{"compound": "β-Si3N4(0001) with 6.0 OH and 6.0 NH per nm²", "system": "bis(ethylbenzene)molybdenum adsorbed, 1.50 nm² cell", "method": "rev-vdW-DF2//r2SCAN+rVV10", "remark": "not checked against measurements; the slab has a lower form", "non-dissociative adsorption energy (negative if bound) [eV]": -0.80}
{"compound": "bare amorphous HfO2", "system": "reaction Ru(tmm)(CO)3 → Ru(tmm)(CO)2* + CO (Ru(tmm)(CO)3 = tricarbonyl(trimethylenemethane)ruthenium), 1.19 nm² cell", "method": "ωB97M-V//r2SCAN+rVV10", "remark": "not checked against measurements; one patch of a glass that a learned potential made", "reaction energy from the separated reactants to the adsorbed products [eV]": -0.86, "energy of the separated products relative to the separated reactants [eV]": -0.47, "reaction energy for desorption of the gaseous product [eV]": 0.39}
{"compound": "bare W(110)", "system": "reaction Si(OH)(OtBu)3 → Si(OH)(OtBu)2* + OtBu* (Si(OH)(OtBu)3 = tris(tert-butoxy)(hydroxy)silane) at a full inhibitor layer of butanethiol (bound by BuSH → C4H9S* + ½ H2; 6.1 per nm²), 1.48 nm² cell, gas at 10 Pa", "method": "transition-state theory on r2SCAN+rVV10", "remark": "not checked against measurements; a surface atom is drawn up, over an unknown barrier; from a constrained structure, not a true saddle; with estimated vibrations", "log10 of the pre-exponential factor for the reaction from the adsorbed state in s⁻¹ at 250 °C": 11.5, "common logarithm of the forward reaction rate coefficient (per second, from the adsorbed state) at 250 °C": -114.8}
{"compound": "bare Cu(100)", "system": "tetrakis(dimethylamido)hafnium adsorbed on a full inhibitor layer of aniline (bound by aniline → C6H6N* + ½ H2; 3.9 per nm²), 1.01 nm² cell", "method": "transition-state theory on optB88-vdW//r2SCAN+rVV10", "remark": "not checked against measurements; with estimated vibrations", "Arrhenius activation energy of molecular desorption at 250 °C [eV]": 0.92, "log10 of the molecular desorption rate constant in s⁻¹ at 150 °C": 8.1, "log10 of the molecular desorption rate constant in s⁻¹ at 250 °C": 10.2, "log10 of the molecular desorption rate constant in s⁻¹ at 350 °C": 11.6}